Computed values

HSE06 hybrid DFT gives substitutional nitrogen (N_O) near the interface in an amorphous HfO2-on-InGaZn4O7 stack, both layers amorphous (4.0 Å into the amorphous InGaZn4O7 from interface 2, at a site bonded to 1 Ga + 2 Zn) (remark: one site in one model; this method missed its lab check) an isotropic N-14 hyperfine coupling of the atom with the most spin (charge state +3) of 27.2 MHz.
r2SCAN on HSE06 geometries gives the O vacancy neighboring Zr substituting for La (V_O–Zr_La) in hexagonal lanthanum oxide (space group No. 164) (charge 0, spin 1/2, on the O site with 4 La at a mean 2.39 Å, about Cs symmetry, nucleus: La with 7 O at 2.36 to 2.69 Å, 5.85 Å from the atom with the most spin) (remark: this charge is never the stable one) a net spin on the atom (in its Voronoi cell) of 0.013 electrons.
RPBE//rev-vdW-DF2 gives the reaction MoCl4* → MoCl3* + Cl* on Si-terminated tetragonal MoSi2(112) precovered with 16.9 Si per nm² (1.24 nm² cell) (remark: the surface itself rearranges; the layer rearranges into a lower form than its reference; the layer has a lower arrangement that the search missed; counts from the reactant's rearranged layer; the barrier may be too low, as DFT didn't follow the whole path) an activation barrier from the adsorbed reactant of 0.16 eV.
HSE06 (partly with r2SCAN force constants) + T-matrix and Boltzmann transport gives Fe on B's site in BN (space group F-43m) (charge -2, 3 unpaired electrons, no free-carrier scattering) (remark: the same calculation in r2SCAN missed its lab check on dopants that give free carriers; the defect's scattering is probably a little low; leaves out scattering by the defect's spin or reorientation; from a small supercell, whose images affect the defect strongly) a lattice thermal conductivity at 300 K (1e17 defects/cm³) of 901 W/(m K), a lattice thermal conductivity at 300 K (1e18 defects/cm³) of 867 W/(m K), a lattice thermal conductivity at 300 K (1e19 defects/cm³) of 704 W/(m K), a lattice thermal conductivity at 300 K (1e20 defects/cm³) of 346 W/(m K) and a lattice thermal conductivity at 300 K (1e21 defects/cm³) of 111 W/(m K).
r2SCAN meta-GGA gives an O atom (of a hydroxyl; neighbours Ga at 1.88 Å (which has 4 O), Ga at 1.92 Å (4 O); H at 0.976 Å; 0.98 Å from the defect) at an O vacancy holding two H (charge +2; as one H on metal and a hydroxyl; the missing O was bonded to 3 Ga; nearest metals Ga at 1.8 Å, Ga at 1.9 Å, Ga at 2.3 Å, Ga at 3.0 Å and Ga at 3.7 Å) in Ga2O3 in the amorphous state (remark: such values missed their lab check; a learned potential made the glass; the sign means little, as η is near 1) a quadrupole coupling C_Q of ¹⁷O of 7.81 MHz and a field-gradient asymmetry η of 0.84.
optB88-vdW//rev-vdW-DF2 gives bond scission in Ta(HI)(NH)I4* to give Ta(NH)I4* and HI* on the N-terminated ε-TaN(10-11) slab (remark: the same calculation in rev-vdW-DF2 missed its lab check; further bonds break past the saddle) an activation barrier from the adsorbed reactant of 0.01 eV.
r2SCAN on HSE06 geometries predicts that Ta substituting for Hf neighboring Sr substituting for Hf (Ta_Hf–Sr_Hf) in baddeleyite-type hafnium oxide (charge -2, spin 1/2, about C1 symmetry, nucleus: O with 3 Hf at 2.06 to 2.33 Å and 1 Ta at 2.29 Å, 2.29 Å from the atom with the most spin) has a net spin on the atom (in its Voronoi cell) of 0.037 electrons.
G0W0@ωB97X-D3(BJ)//ωB97X-D3(BJ) predicts that gaseous Ti(vinyl)Cl3 (name: trichloro(vinyl)titanium) (remark: not checked against measurements) has a binding energy of occupied level 7 (counted from the highest, with levels of like energy grouped) of 13.6 eV, a binding energy of occupied level 8 (counted from the highest, with levels of like energy grouped) of 14.8 eV, a binding energy of occupied level 9 (counted from the highest, with levels of like energy grouped) of 16.3 eV, a binding energy of occupied level 10 (counted from the highest, with levels of like energy grouped) of 19.4 eV, a binding energy of occupied level 11 (counted from the highest, with levels of like energy grouped) of 24.6 eV and a binding energy of occupied level 12 (counted from the highest, with levels of like energy grouped) of 24.7 eV.